First-principles data

With PBEsol+U+SOC, we obtain for NiCdRbCsF6 in #216 (remark: not the ground state; doubtful: it includes the strain energy of another functional's geometry) a Rb2CdNiF6–Cs2CdNiF6 mixing energy (Fm-3m endmembers as reference) of 2.244 meV atom⁻¹.